First-principles data

compound & space group & case & theory & shortest Cr–S bond length, q = 0 [Å] & distance of the Cr atom from the lattice site, charge 0 [Å] & shortest Cr–S bond length, q = -1 [Å] & distance of the Cr atom from the lattice site, charge -1 [Å] & shortest Cr–S bond length, q = -2 [Å] & distance of the Cr atom from the lattice site, charge -2 [Å] \\
\hline
stibnite Sb2S3 & Pnma & Cr on Sb's site, on the 4c site with 5 S neighbours at a mean 2.70 Å & DFT-HSE06 & 2.27 & 0.40 & 2.49 & 0.29 & 2.36 & 0.35 \\